Computed values

compound & space group & method & result & measured \\
\hline
GeMn3TaW & P63mc & r2SCAN & mass per unit volume 12.35 g/cm^3; formation energy with respect to competing phases 75 meV/atom; atomisation energy per atom 5.01 eV/atom; density of states at the Fermi energy 0.69 per eV per atom & - \\
1T-HfSe2 & P-3m1 & r²SCAN+rVV10 & mass per unit volume 7.38 g/cm^3; atomisation energy per atom 5.58 eV/atom & density = 7.46 g/cm³ \\
La2Fe3Sn5 & Pmma & r2SCAN & mass per unit volume 7.34 g/cm^3; formation energy with respect to competing phases 51 meV/atom; atomisation energy per atom 4.21 eV/atom; density of states at the Fermi energy 0.48 per eV per atom & - \\
CrSSe3TiZn & Cmcm & r²SCAN+rVV10 & mass per unit volume 5.10 g/cm^3; formation energy with respect to competing phases 19 meV/atom; atomisation energy per atom 4.17 eV/atom & - \\